* ordered Y$_3$Sc$_{0.5}$In$_{0.5}$N$_4$ in P2/m, under uniaxial strain of +0.8% in the [100] direction: PET-OMat-S (machine-learned potential) strain energy per atom 0.717 meV/atom, σ (uniaxial, tension positive) 2.022 GPa
* LaSc$_3$Co$_4$Ge$_2$Si$_2$ in I4mm, -3% isotropic strain within the (001) plane: r²SCAN unit-cell edge length a 5.286 Å, unit-cell parameter c 14.24 Å, calculated density 5.935 g/cm³, mean distance to the closest neighbouring atom 2.450 Å, d$_{min}$(Si–first shell) 2.265 Å, longest center-to-vertex distance in the Si coordination polyhedron 2.273 Å